compound & system & functional & remark & log10 of the reaction probability per collision from the gas (300 °C, if the layer doesn't block it) \\
\hline
the reaction Rh(acac)(CO)2* → Rh(CO)2* + acac* on Rh(111) precovered with 10.2 O per nm² & 1.57 nm² cell, acac: acetylacetonate & harmonic transition-state theory on optB88-vdW//rev-vdW-DF2 & the same calculation in rev-vdW-DF2 missed its lab check on clean surfaces' barriers; a lower path may have been missed; any barrier to entering the layer is left out; may be too fast, as any rise to the separated fragments isn't counted & -0.6 \\
transfer of one hydrogen atom from CH$_{3}$CH$_{2}$OH* to the surface, leaving CH$_{2}$CH$_{2}$OH*, on Ru(0001) initially covered with 1.9 EtCp groups/nm² & 1.59 nm² surface supercell & harmonic transition-state theory on optB88-vdW//rev-vdW-DF2 & the same calculation in rev-vdW-DF2 missed its lab check on clean surfaces' barriers; any barrier to entering the layer is left out & -6.1 \\
the reaction HCOOH* → CHOH* + O* on Mo(110) precovered with 6.2 O per nm² & 1.12 nm² cell & harmonic transition-state theory on RPBE//rev-vdW-DF2 & the barrier may be too high, as the path starts above the reactants' lowest state; any barrier to entering the layer is left out & -6.5 \\
elementary step MoO$_{2}$Cl$_{2}$* → MoO$_{2}$Cl* + Cl* on the Si termination of tetragonal MoSi$_{2}$(112) at 12.1 nm⁻² O precoverage & 1.24 nm² surface supercell & harmonic transition-state theory on r2SCAN+rVV10//rev-vdW-DF2 & the same calculation in rev-vdW-DF2 missed its lab check on clean surfaces' barriers; the layer has a lower arrangement that the search missed; the saddle has no imaginary mode on a rigid slab; the surface itself rearranges; the layer rearranges into a higher form than its reference, and a lower one may exist; may include a further rebuilding of the surface; DFT didn't follow the whole path & -9.6 \\